First-principles data

- Pt2Hf (I4/mmm, no. 139), (1 0 1) surface plane, 12.7 Å film: HSE06 hybrid DFT calculated band gap 0.00 eV
- Ni7Co4Fe (P-1, no. 2), (0 0 1) surface plane, 12.0 Å film: DFT-LDA work function 5.22 eV
- NiGe (P6/mmm, no. 191), (10-10) surface plane, 10.0 Å film: DFT-LDA work function 4.92 eV
- LiBaGaP2 (C2/m), (100) surface, 10.8 Å film: vdW-DF-C09 (remark: doubtful: it includes the strain energy of another functional's geometry) surface energy 1.15 J/m²
- Hf4SbAs2P (P-6m2), Ga substituting for Sb, 1 in 4: HSE06 hybrid DFT density of states within about 0.4 eV of the Fermi level 0.287 states/eV per atom
- Al2Cu3Au (C2/c, no. 15): r2SCAN meta-GGA density of states within about 0.4 eV of the Fermi level 0.205 states/eV per atom
- HgZnC4N4Se4 (P1), neutral C vacancy, 28-atom cell: HSE06 hybrid DFT calculated widest gap near the Fermi level 1.940 eV, calculated gap between filled and empty levels 1.940 eV, net spin moment of the cell 2 μB, largest spin moment on one atom 0.880 μB
- PtNi2Ru5 (Cm, no. 8): MACE-MPA-0 (machine-learned potential) volume 13.5 Å³ per atom
- Ra2TeF2 (I4/mmm), (100) surface, 8.9 Å film: HSE12s calculated band gap 0.84 eV
- A15 SnMo3, Mo-site Lu, 1 in 24: PET-OMat-S (machine-learned potential) substitution energy 0.10 eV
- ZnHgSTe (P2, no. 3): mBEEF (remark: doubtful: it includes the strain energy of another functional's geometry) formation energy -0.25 eV per atom
- NbW3Pt2Al6 (R3m): r2SCAN meta-GGA transverse speed of sound in a polycrystal 3.398 km/s, elastic Debye temperature 456.2 K
- AlCu2Ba (Pmmn, no. 59), (0 1 0) surface plane, 13.9 Å film: DFT (PBEsol) surface energy 0.99 J/m²
- SnInZr (Cmcm, no. 63), (0 0 1) surface plane, 6.2 Å film: HSEsol calculated band gap 0.00 eV
- Ge2SSe (Pmc21), sheet, 2 layers: rev-vdW-DF2 (remark: doubtful) electron affinity 3.64 eV
- La4YLuO9 (Cm), neutral O interstitial, 30-atom cell: HSE06 hybrid DFT largest shift of a host atom 1.090 Å
- Ca4Se3 (R-3m), (10-11) surface, 10.6 Å film: HSE06 hybrid DFT calculated band gap 0.00 eV
- CuCo3Ru (R3m, no. 160): DFT (PBEsol) lattice constant a 2.533 Å, lattice constant c 30.66 Å, density 9.986 g/cm³, mean distance to the nearest neighbour 2.466 Å, shortest distance between two atoms 2.414 Å
- TiZrCSe (P-6m2, no. 187), neutral N in an interstitial position, 32-atom cell, from the pure elements: OFR2 (remark: doubtful: it includes the strain energy of another functional's geometry) formation energy 1.25 eV
- ScBr3 (R-3, no. 148), ultrathin sheet, 4 layers: HSE12 ionization potential 8.24 eV
- SnPd3Mg2 (P-3m1, no. 164), (11-20) surface plane, 11.3 Å film: r2SCAN meta-GGA mean distance to the nearest neighbour 2.694 Å, distance between the film's outermost nuclei 9.315 Å, shortest distance between two atoms 2.608 Å
- SnPb2S2Te (P-3m1, no. 164), (11-20) surface plane, 4.3 Å film: DFT (PBEsol) electron affinity 3.40 eV
- 1T-PtS2 (P-3m1, no. 164), Pt-site vanadium, 11.1% V: GAM (remark: doubtful) net spin moment of the cell 1.066 μB
- fcc VH2, vanadium-site Sn, 1 in 16: AM05 (remark: doubtful: the result may owe much to the strain of another method's geometry) density of states within about 0.4 eV of the Fermi level 0.586 states/eV per atom, spin polarisation near the Fermi level 9.39 %, net spin moment of the cell 5.311 μB, largest spin moment on one atom 0.515 μB